crystal	symmetry	theory	result
Cu₂Si₂AsP₃	#5	r²SCAN	field gradient Vzz (Cu) 2.19 ×10²¹ V/m²; field gradient's asymmetry (Cu) 0.59; quadrupole coupling size (Cu) 11.7 MHz; highest NQR line (Cu) 6.16 MHz; field gradient Vzz (Si) 0.55 ×10²¹ V/m²; field gradient's asymmetry (Si) 0.55
ZnPtF6	R-3	HSE	calculated band gap 4.37 eV